{"formula": "Ag2Nb3O7F3", "sg": "Cc", "case": "(010) surface", "xc": "HSE06, as a correction to r²SCAN+rVV10", "ionisation energy calculated with HSE06 [eV]": 7.94}
{"formula": "AgZnInTe3", "sg": "Cm", "case": "(010) surface", "xc": "HSE06, as a correction to r²SCAN+rVV10", "ionisation energy calculated with HSE06 [eV]": 5.21, "EA (HSE06, most stable surface) [eV]": 4.19}
{"formula": "NaTlF4", "sg": "P6_3mc", "case": "(10-10) surface", "xc": "HSE06, as a correction to r²SCAN+rVV10", "ionisation energy calculated with HSE06 [eV]": 10.42, "electron affinity χ calculated with HSE06 [eV]": 5.98}
{"formula": "BeGa2O4", "sg": "R-3", "case": "(0001) surface", "xc": "HSE06, as a correction to r²SCAN+rVV10", "remark": "about 0.7 eV more on a face of like energy", "ionisation energy calculated with HSE06 [eV]": 8.01, "EA (HSE06, most stable surface) [eV]": 2.97}
{"formula": "ordered NdGa0.5Al0.5O3", "sg": "P2_1/c", "case": "(010) surface, against: GaN", "xc": "HSE06, as a correction to r²SCAN", "remark": "about 0.5 eV less on a face of like energy; 4f levels left out", "ionisation energy calculated with HSE06 [eV]": 7.65, "electron affinity χ calculated with HSE06 [eV]": 1.42}
{"formula": "ZnMo2O4", "sg": "C2/c", "case": "(100) surface, against: water", "xc": "HSE06, as a correction to r²SCAN+U", "ionisation energy calculated with HSE06 [eV]": 4.18, "electron affinity χ calculated with HSE06 [eV]": 2.28}
{"formula": "Cd6(SH)S5Cl", "sg": "P2_1/m", "case": "(001) surface", "xc": "HSE06, as a correction to r²SCAN+rVV10", "ionisation energy calculated with HSE06 [eV]": 6.54, "EA (HSE06, most stable surface) [eV]": 4.06}
{"formula": "MgGeTeO6", "sg": "P-31c", "case": "(0001) surface", "xc": "HSE06, as a correction to r²SCAN+rVV10", "ionisation energy calculated with HSE06 [eV]": 8.05, "EA (HSE06, most stable surface) [eV]": 3.29}
{"formula": "LuHfTaO6", "sg": "P2_12_12_1", "case": "(201) surface, against: GaAs", "xc": "HSE06, as a correction to r²SCAN", "remark": "about 0.8 eV more on a face of like energy", "ionisation energy calculated with HSE06 [eV]": 7.48, "electron affinity χ calculated with HSE06 [eV]": 1.71}
{"formula": "RbLiO", "sg": "P4/nmm", "case": "(001) surface", "xc": "HSE06, as a correction to r²SCAN+rVV10", "ionisation energy calculated with HSE06 [eV]": 1.47, "electron affinity χ calculated with HSE06 [eV]": -1.83}
{"formula": "Zn2SnGeN4", "sg": "Pmn21", "case": "(010) surface", "xc": "HSE06, as a correction to r²SCAN+rVV10", "ionisation energy calculated with HSE06 [eV]": 6.08, "EA (HSE06, most stable surface) [eV]": 4.11}
{"formula": "Cs2LiCuTe2", "sg": "Pccm", "case": "(010) surface", "xc": "HSE06, as a correction to r²SCAN+rVV10", "ionisation energy calculated with HSE06 [eV]": 1.99, "EA (HSE06, most stable surface) [eV]": -0.01}
{"formula": "BaSrGaSbO6", "sg": "F-43m", "case": "(100) surface, against: water", "xc": "HSE06, as a correction to r²SCAN+rVV10", "remark": "from the mean of two faces 2.4 eV apart; about 1.9 eV more on a face of like energy", "ionisation energy calculated with HSE06 [eV]": 5.82, "electron affinity χ calculated with HSE06 [eV]": 3.19}
{"formula": "CsYTiNbO6F", "sg": "P2_1", "case": "(100) surface", "xc": "HSE06, as a correction to r²SCAN", "ionisation energy calculated with HSE06 [eV]": 7.97, "electron affinity χ calculated with HSE06 [eV]": 3.11}
{"formula": "ordered Mg0.25Cd0.5Zn0.25GeN2", "sg": "P-4", "case": "(110) surface", "xc": "HSE06, as a correction to r²SCAN+rVV10", "remark": "from the mean of two faces 0.4 eV apart", "ionisation energy calculated with HSE06 [eV]": 6.54, "electron affinity χ calculated with HSE06 [eV]": 3.62}
{"formula": "ordered Cs0.5Li0.5Al2SbTe2", "sg": "I-4m2", "case": "(001) surface", "xc": "HSE06, as a correction to r²SCAN+rVV10", "ionisation energy calculated with HSE06 [eV]": 2.06, "EA (HSE06, most stable surface) [eV]": 0.28}
{"formula": "LiCu2TaS4", "sg": "P-42m", "case": "(100) surface, against: water", "xc": "HSE06, as a correction to r²SCAN+rVV10", "ionisation energy calculated with HSE06 [eV]": 5.39, "electron affinity χ calculated with HSE06 [eV]": 2.53}
{"formula": "K7AsS2", "sg": "Ibam", "case": "(211) surface", "xc": "HSE06, as a correction to r²SCAN+rVV10", "remark": "a learned potential puts a cut that couldn't be used 0.06 J/m² lower", "ionisation energy calculated with HSE06 [eV]": 2.22, "EA (HSE06, most stable surface) [eV]": 0.79}
{"formula": "WSi2N4", "sg": "P6_3/mmc", "case": "(0001) surface", "xc": "HSE06, as a correction to r²SCAN+rVV10", "ionisation energy calculated with HSE06 [eV]": 5.41, "electron affinity χ calculated with HSE06 [eV]": 2.84}
{"formula": "W2O5(SO4)", "sg": "P2_1/c", "case": "(100) surface", "xc": "HSE06, as a correction to r²SCAN+rVV10", "ionisation energy calculated with HSE06 [eV]": 10.44, "EA (HSE06, most stable surface) [eV]": 7.64}
{"formula": "SrHf(BO3)2", "sg": "R-3", "case": "(01-12) surface, against: GaN", "xc": "HSE06, as a correction to r²SCAN", "ionisation energy calculated with HSE06 [eV]": 8.51, "electron affinity χ calculated with HSE06 [eV]": 1.47}
{"formula": "Gd2O2(SO4)", "sg": "C2/c", "case": "(310) surface, against: SiC", "xc": "HSE06, as a correction to r²SCAN", "ionisation energy calculated with HSE06 [eV]": 7.88, "electron affinity χ calculated with HSE06 [eV]": 0.94}
{"formula": "Sr2CdMoO6", "sg": "P2_1/c", "case": "(010) surface, against: GaAs", "xc": "HSE06, as a correction to r²SCAN", "ionisation energy calculated with HSE06 [eV]": 7.13, "electron affinity χ calculated with HSE06 [eV]": 3.32}
{"formula": "Sr5LaAlHf3Ge2O18", "sg": "C2", "case": "(100) surface, against: GaN", "xc": "HSE06, as a correction to r²SCAN", "remark": "about 1.2 eV less on a face of like energy", "ionisation energy calculated with HSE06 [eV]": 7.43, "electron affinity χ calculated with HSE06 [eV]": 1.05}